Calculated properties

NaSrRhF6 [P312] | DFT (r2SCAN) | unit-cell parameter a: 5.508 Å | c lattice constant: 5.163 Å
tetragonal InSn2Te4 [I-42d, no. 122] | WC | D(E) averaged from about 0.4 eV below to about 0.4 eV above E_F: 0.325 states/eV per atom
orthorhombic PtAuAg2 [Pmm2, no. 25], (110) facet, 9.2-Å-thick slab | EAM (force field) | E_surf: 1.19 J/m²
tetragonal Cu2CrSe4 [P-42m, no. 111], Ga_Cr, 1 of 4 replaced | hybrid DFT (HSE06) (remark: doubtful: it includes the strain energy of another functional's geometry) | ΔE_sub: 1.43 eV
tetragonal Ta2Mo3 [P4/mmm, no. 123], (110) facet, 6.7-Å-thick slab | r2SCAN+SOC | work function: 4.70 eV
tetragonal AgZn2InTe4 [I-42m, no. 121], Pb_In, 1 of 4 replaced | DFT-LDA (remark: doubtful: it includes the strain energy of another functional's geometry) | ΔE_sub: 1.03 eV
Mg2VO3 [C2/m], neutral V-on-Mg antisite, 48-atom cell, from the pure elements | DFT (r2SCAN) (remark: doubtful: it includes the strain energy of another functional's geometry) | defect formation enthalpy ΔH_f: 2.50 eV
monoclinic Pb3Sn2S2Te3 [Cm, no. 8], (010) facet, 8.7-Å-thick slab | hybrid DFT (HSE06) | calculated direct gap E_g,dir: 1.344 eV
Cm3CdO4 [R-3m], neutral Cd vacancy, 32-atom cell | hybrid DFT (HSE06) | net spin magnetization integrated over the cell: 0.059 Bohr magnetons | largest local magnetic moment (spin contribution): 6.585 Bohr magnetons
rhombohedral Ca4Pt4Si3Ge [R3, no. 146] | DFT (r2SCAN) | volume per atom: 21.6 A^3/atom
Pd8Zn2Sb [C2/m], (110) surface, 3.9 Å film | DFT (r2SCAN) | work function: 4.69 eV
monoclinic BaSr5O6 [C2/m, no. 12] | r2SCAN-L (remark: doubtful: it includes the strain energy of another functional's geometry) | formation energy: -2.86 eV atom⁻¹